First-principles data

We ran PET-OMAD-S (machine-learned potential) on MgCu4Sn (F-43m) (-2% biaxial strain in the (001) plane) and found that its min. optical phonon freq. at Γ (imag. as negative) is 72.67 cm^-1.
When GeSe (P3m1) is calculated with DFT-LDA (remark: doubtful: it relaxed to a cell whose proportions differ from the given one's by over 8%), the min. optical phonon freq. at Γ (imag. as negative) is 177.2 cm^-1.
We ran HSE on LaPdGa$_2$Si (I4mm) and found that its min. optical phonon freq. at Γ (imag. as negative) is 101.9 cm^-1.
When Mn$_2$FeNi$_9$ (P$\bar{3}$m1) is calculated with MACE-MPA-0 (machine-learned potential), the min. optical phonon freq. at Γ (imag. as negative) is 126.3 cm^-1.
We ran GGA-PBEsol on YZrZnCd (I4/mmm) and found that its min. optical phonon freq. at Γ (imag. as negative) is 60.06 cm^-1.
We ran GGA-PBEsol on Pb3C2Ge (Imm2) and found that its min. optical phonon freq. at Γ (imag. as negative) is 44.15 cm^-1.
We ran GGA-PBEsol on Cu2CdGeSe2S2 (P1) and found that its min. optical phonon freq. at Γ (imag. as negative) is 57.99 cm^-1.
We ran r²SCAN on LiLa$_2$AuO$_2$Se$_2$ (P$\bar{4}$m2) (biaxially strained by +1.6% in the (001) plane) and found that its min. optical phonon freq. at Γ (imag. as negative) is 16.27 cm^-1, its average high-frequency dielectric constant is 6.866 and its mean long-wavelength refractive index is 2.620.
We ran HSE on copper(II) metavanadate (P$\bar{1}$) (+0.5% strain applied along the [001] axis) and found that its min. optical phonon freq. at Γ (imag. as negative) is 95.13 cm^-1.
When gallium monobromide (C2/m) is calculated with DFT-LDA, the min. optical phonon freq. at Γ (imag. as negative) is 24.83 cm^-1.
When wurtzite InSb (P63mc) is calculated with GGA-PBEsol, the min. optical phonon freq. at Γ (imag. as negative) is 27.87 cm^-1.
When Ba$_2$AgAuAs$_2$ (P$\bar{6}$m2) is calculated with GGA-PBEsol, the min. optical phonon freq. at Γ (imag. as negative) is 57.65 cm^-1.
We ran GGA-PBEsol on Sc$_2$TiRu$_3$Si$_3$ (Amm2) and found that its min. optical phonon freq. at Γ (imag. as negative) is 150.0 cm^-1, its dimensionless electron–phonon coupling λ$_{el}$-ph is 0.385 and its conduction-electron mean free path at 300 K is 4.144 nm.
When stannic sulfide (R$\bar{3}$m) is calculated with rVV10, the min. optical phonon freq. at Γ (imag. as negative) is 24.91 cm^-1.
When ordered NbW$_{0.5}$Mo$_{0.5}$ (Fm$\bar{3}$m) is calculated with PET-MAD-S 1.6 (machine-learned potential), the min. optical phonon freq. at Γ (imag. as negative) is 140.0 cm^-1.
When Mo$_2$TiSi$_3$ (Amm2) (+0.75% strain applied along the [010] axis) is calculated with r²SCAN, the min. optical phonon freq. at Γ (imag. as negative) is 113.7 cm^-1.